First-principles data

Crystal & Symmetry & Case & Theory & Q$_{Bader}$(Mo), q = -1 [e] \\
\hline
Al$_{7}$ScN$_{8}$ & Cm, No. 8 & Mo$_{\mathrm{i}}$, ordered alloy & r²SCAN & -0.54 \\